Computed values

compound & space group & method & remark & r2SCAN plasma frequency [eV] & electrical resistivity of a square nanowire 8 nm wide at 300 K (r2SCAN) [μΩ-cm] & phonon contribution to the resistivity at 77 K (Ziman formula, r2SCAN meta-GGA) [μΩ-cm] & Drude relaxation time at 300 K (r2SCAN) [fs] & temperature coefficient of resistivity (TCR) due to electron-phonon scattering at 300 K, calculated with r2SCAN [% per K] & ρ_max/ρ_min over crystal directions in r2SCAN \\
\hline
NaBa3O2 & P21/m, #11 & r2SCAN & relaxed again into space group Cmcm & 1.95 & 112.3 & 16.92 & 16.0 & 0.352 & 1.52 \\